Computed values

At the r2SCAN meta-GGA level, (100) cleavage of cubic boron nitride in #216 (5.11 Å × 5.11 Å simulation cell, separated along a stepped cut) (remark: not checked against measurements; may depend on the slab's thickness) shows a Griffith work of fracture after relaxation (both fracture surfaces together, lowest-energy structure identified by r2SCAN) of 9.59 J/m2.
At the RPBE on rescaled r²SCAN geometries level, (11-20) cleavage of hexagonal zirconium diboride in #191 (AlB2 structure, stepped cut, in-plane cell dimensions 5.49 Å × 7.10 Å) (remark: not checked against measurements) shows a Griffith work of fracture after relaxation (both fracture surfaces together, lowest-energy structure identified by r2SCAN) of 6.01 J/m2.
According to HSE06 on r²SCAN geometries, (111) cleavage of cubic aluminum nitride in #216 (stepped cut, 6.18 Å × 6.18 Å cell with a cell angle of 60°) (remark: not checked against measurements; may depend on the slab's thickness) has a Griffith work of fracture after relaxation (both fracture surfaces together, lowest-energy structure identified by r2SCAN) of 5.89 J/m2.
At the PBEsol on rescaled r²SCAN geometries level, (210) cleavage of cubic sodium chloride in #225 (5.60 Å × 12.52 Å simulation cell, separated along a stepped cut) (remark: not checked against measurements) shows a Griffith work of fracture after relaxation (both fracture surfaces together, lowest-energy structure identified by r2SCAN) of 0.498 J/m2.
At the PBEsol on rescaled r²SCAN geometries level, (111) cleavage with Al replacing Ir atoms at the fracture plane in cubic iridium in #225 (Al coverage 3.91 atoms nm⁻² or 1 per 4 primitive 1×1 cells, no net cell charge, cleavage through a 2.22 Å interlayer gap) (remark: not checked against measurements) shows an energy per unit cross-sectional area to cleave into two relaxed surfaces of 5.24 J/m2.
According to r2SCAN meta-GGA, (111) cleavage of cubic Cu-Be compound CuBe in #221 (complementary Cu- and Be-terminated surfaces, initial interplanar distance 0.77 Å at the cleavage plane) (remark: not checked against measurements) has a relaxed work of separation W_sep in the 1×1 surface cell (both surfaces combined) of 4.54 J/m2, a rigid decohesion energy (sum over both surfaces, no relaxation) of 5.01 J/m2, a theoretical cohesive strength for rigid-block separation of 28.8 GPa, an opening displacement at peak traction of 0.6 Å and an ideal work of separation per severed bond (no relaxation) of 0.32 eV.
At the r2SCAN meta-GGA level, (001) cleavage of orthorhombic titanium digermanide in #70 (C54 structure, axes b < a < c, cut between atomic planes 2.19 Å apart, with Ti and Ge outermost on both sides, reconstructed in a cell of 5.04 × 8.63 Å) (remark: not checked against measurements; the slab may have begun to change phase, so it may depend on the thickness) shows a Griffith work of fracture after relaxation (both fracture surfaces together, lowest-energy structure identified by r2SCAN) of 3.06 J/m2.
According to r2SCAN meta-GGA, (310) cleavage of cubic carbon in #227 (each fracture surface keeps part of the same atomic plane) (remark: not checked against measurements) has a relaxed work of separation W_sep in the 1×1 surface cell (both surfaces combined) of 11.98 J/m2.
According to RPBE on rescaled r²SCAN geometries, cleavage on the (311) plane of Pt in Fm-3m (with a stepped cut in a cell of 2.79 × 9.24 Å) (remark: not checked against measurements) has a Griffith work of fracture after relaxation (both fracture surfaces together, lowest-energy structure identified by r2SCAN) of 3.02 J/m2.
At the RPBE on rescaled r²SCAN geometries level, cleavage on the (011) plane of PtSi in Pnma (MnP-type structure, axes b < a < c, cut between atomic planes 1.03 Å apart, with Si outermost on both sides) (remark: not checked against measurements; in r2SCAN the structure is unstable, or nearly so, even before it's strained) shows a relaxed work of separation W_sep in the 1×1 surface cell (both surfaces combined) of 1.876 J/m2, a rigid decohesion energy (sum over both surfaces, no relaxation) of 2.25 J/m2 and a rigid-block cohesive strength estimated at the separation of maximum traction in r2SCAN of 20.0 GPa.
According to r2SCAN meta-GGA, (100) cleavage of cubic barium fluoride in #225 (CaF2-type lattice, cut with a step, lateral cell 4.38 by 8.76 Å) (remark: not checked against measurements) has a Griffith work of fracture after relaxation (both fracture surfaces together, lowest-energy structure identified by r2SCAN) of 1.373 J/m2.
According to HSE06 on r²SCAN geometries, (110) cleavage of tetragonal titanium dioxide in #141 (anatase structure, cut between atomic planes 1.34 Å apart, with Ti and O outermost on both sides) (remark: not checked against measurements; may depend on the slab's thickness; the clean faces are a reconstruction, which may need heat to form) has a relaxed work of separation W_sep in the 1×1 surface cell (both surfaces combined) of 2.34 J/m2.